DFT results

## K2FeO6I (Fm-3m), neutral O vacancy, supercell size: 40 atoms, reference: pure elements
hybrid DFT (HSE06) results
remark: not the ground state; doubtful: it includes the strain energy of another functional's geometry
formation energy: 1.29 eV

## Ba4P2S (I4_1/amd), neutral native P interstitial, supercell size: 28 atoms, reference: pure elements
r²SCAN+D3(BJ) results
remark: doubtful
formation energy: 0.24 eV

## Y2PTe (R-3m), neutral P vacancy, supercell size: 28 atoms, reference: pure elements
PET-MAD-S 1.6 (machine-learned potential) results
formation energy: 4.08 eV

## MoNi9Ga2 (P4/mmm), neutral Ni vacancy (site 1 of 4), supercell size: 48 atoms, reference: pure elements
r²SCAN+rVV10 results
formation energy: 1.89 eV

## Cr2AgS4 (I4_1/amd), neutral native Ag interstitial, supercell size: 28 atoms, reference: pure elements
DFT-PBEsol results
formation energy: 1.28 eV

## InGa4AlP6 (Pmm2), neutral Al on the Ga site (site 4 of 4), supercell size: 24 atoms, reference: pure elements
PET-OMAD-S (machine-learned potential) results
formation energy: -0.33 eV

## La2ZrRh4Sb3 (P-4m2), neutral La vacancy, 30-atom cell, from the pure elements
DFT (r2SCAN) results
formation energy: 3.89 eV

## LaRuGe3 (I4mm), neutral La vacancy, supercell size: 25 atoms, reference: pure elements
PET-MAD-S 1.6 (machine-learned potential) results
formation energy: 4.62 eV

## Ge7S2SeTe4 (Cm), neutral S on the Ge site (site 7 of 7), supercell size: 42 atoms, reference: pure elements
PET-MAD-S 1.6 (machine-learned potential) results
formation energy: 0.85 eV

## Ca2TiRh4As3 (P-4m2), neutral native Ca interstitial, supercell size: 30 atoms, reference: pure elements
DFT-PBEsol results
formation energy: 2.94 eV

## BaZnAl3 (I4mm), neutral Zn vacancy, supercell size: 45 atoms, reference: pure elements
rev-vdW-DF2 results
remark: doubtful: it includes the strain energy of another functional's geometry
formation energy: 1.39 eV

## BaAlGe (P-6m2), neutral Ba vacancy, supercell size: 24 atoms, reference: pure elements
DFT-PBEsol results
formation energy: 2.86 eV